crystal & space group & case & method & remark & result \\
\hline
Ga3PAs2 & Cm & +2% uniaxial strain along [010], other dimensions held & GFN1-xTB (tight binding) & without LO-TO splitting & highest optical phonon frequency at Γ 299 cm-1 \\
ordered GaTe0.25Se0.75 & P3m1 & - & vdW-DF-cx & - & formation energy -0.51 eV/atom \\
Ru3Co2Ni3 & P-4m2 & - & GGA-PBE & - & N(E) within ~0.2 eV of EF 1.479 states/eV per atom; spin polarization ratio near the Fermi energy -20.90 %; maximum spin magnetic moment on a single atom 1.249 μ_B \\
Hf2Si3C5 & P3m1 & +2% biaxial strain in the (11-20) plane & GGA-PBEsol & - & atomic volume 12.8 A^3/atom \\
SrMg2As2 & P-3m1 & - & GGA-PBE & - & atomic volume 25.5 A^3/atom \\
SnO2 & P3_221 & - & GGA-PBE & doubtful & min. optical phonon freq. at Γ (imag. as negative) 94.18 cm-1 \\
AgLiTa2O6 & R3 & - & r²SCAN & - & calculated lowest direct bandgap 2.535 eV \\
YSc2In2N5 & Cm & -2% biaxial strain in the (001) plane & GGA-PBE & - & unit-cell edge length a 10.72 Å; lattice parameter b 3.246 Å; lattice parameter c 8.105 Å; theoretical density 6.359 g cm⁻³; avg. NN distance rNN 2.269 Å; shortest N–X distance (X in the first shell) 2.234 Å \\